Simulation summary

A Si atom (bonded to 3 O at 1.65 to 1.75 Å and 1 Hf at 2.68 Å; 1.4 Å from the defect's centre; 0.3 Å into the amorphous SiO2 from the interface) at an O vacancy (charge -2; 0.3 Å into the orthorhombic Hf0.5Zr0.5O2 from the interface) in a stack of o-Hf0.5Zr0.5O2(100)/a-SiO2 heterostructure was studied in r2SCAN ΔSCF on HSE06 geometries (remark: atoms' shifts narrowly missed their lab check; one small model of the interface; the alloy is an ordered stand-in; the frozen core made Si's shifts 12% too large in test molecules), where its Si 2p binding energy shift relative to the average inside the defect-free amorphous SiO2 equals -3.00 eV.

F-43m InP containing 3.1×10²⁰ cm⁻³ of C_P defects (1.56% of P sites) (periodically arranged neutral impurities, cell dimensions from r2SCAN+rVV10 for the undoped crystal, no spin-orbit interaction) was studied in DFT-r2SCAN (remark: the same calculation in HSE06 missed its lab check), where its optical band gap widening equals 0.153 eV, its m*_opt (holes) equals 0.505 m0 and its bare plasma frequency ω_p equals 0.914 eV.

Within r2SCAN+rVV10, the band of the rock of CH3 bonded to N (mixed with the antisymmetric deformation of CH3 bonded to N; the highest in wavenumber of 4 such; one mode per cell) at the reacting site after the step O-H* + O-Hf(C5H5)(NMe2)2* → (O)2Hf(C5H5)(NMe2)* + HNMe2 (earlier: HfCp(NMe2)3 binds at O-H and loses NMe2 as HNMe2) on amorphous SiO2 with 4.1 OH per nm² (1.5 nm² cell) (remark: such values missed their lab check in r2SCAN+rVV10; one small patch, and a learned potential made the glass; the product may have lower forms) is found to have a harmonic frequency of 1261 cm-1.

Within LAK on r2SCAN geometries, a Ga atom (bonded to 4 O; 3.48 Å from the defect) at interstitial H (charge -1; as a hydroxyl; nearest metals Ga at 2.3 Å, In at 2.6 Å, Zn at 3.0 Å, Ga at 3.1 Å and In at 3.1 Å) in low-density non-crystalline InGaZnO4 (mass density 4.75 g/cm³) (remark: such values missed their lab check; a learned potential made the glass; metals trap two of the electrons, and in HSE06 such forms are almost never as stable as charge +1) is found to have a C_Q(⁷¹Ga) of -4.0 MHz.

Within PBEsol on r2SCAN+rVV10 geometries, Na in place of Ba at the 180° domain wall on (100) in tetragonal BaTiO3 (with a and b clamped to SrTiO3, charge -1, defect at (0, 0, 0) of the non-polar parent's cell, one defect per 65 Å² of wall) (remark: not checked against measurements; the defect partly reverses its neighbours; uncorrected for its images' field, which can attract the wall) is found to have a defect binding energy at the domain wall, where positive values favor binding of 0.000 eV and a magnitude of the defect energy difference between the two domains of 0.000 eV.

The hydrogen interstitial complexed with a vacant hafnium site in HfSiO4 [I4_1/amd, No. 141] (defect charge -3, C1 point symmetry) was studied in HSE06 at r2SCAN's lattice, where its hydrogen–oxygen bond distance in the defect center equals 0.972 angstrom and its H...O separation between the hydrogen of the defect and the closest acceptor it points towards equals 2.181 angstrom.

Within DFT-PBEsol, (0001) cleavage with S replacing Co atoms at the fracture plane in Co [P6_3/mmc, No. 194] (sulfur sheet concentration 4.78/nm², equivalent to 1 in every 4 primitive planar cells, neutral supercell, split at an interlayer distance of 1.98 Å) is found to have a largest magnetic moment on any atom after rigid separation by 0.25 Å of 1.69 μ_B, a largest magnetic moment on any atom after rigid separation by 0.45 Å of 1.71 μ_B, a largest magnetic moment on any atom after rigid separation by 0.5 Å of 1.72 μ_B, a largest magnetic moment on any atom after rigid separation by 0.65 Å of 1.73 μ_B, a largest magnetic moment on any atom after rigid separation by 0.9 Å of 1.75 μ_B and a largest magnetic moment on any atom after rigid separation by 1.4 Å of 1.76 μ_B.

GaCu2Sr [R-3m, No. 166] (DFT-r2SCAN optimised crystal structure) was studied in r2SCAN+SOC + Boltzmann transport with a constant relaxation time (remark: the same calculation in r2SCAN missed its lab check on Hall coefficients for a constant mean free path; the mean Hall coefficient's sign depends on the scattering that is assumed; so anisotropic that a polycrystal's value can lie far from the mean), where its 295 K ordinary Hall coeff. (low field, B along a, − for electrons, + for holes) equals 0.033 ×10⁻¹⁰ m³/C, its ordinary Hall resistivity per unit field ρ_H/B at 295 K for weak B along c (negative for electron-like conduction) equals 1.41 ×10⁻¹⁰ m³/C and its orientation-averaged normal Hall coefficient at 295 K (low field, negative for n-type conduction) equals 0.493 ×10⁻¹⁰ m³/C.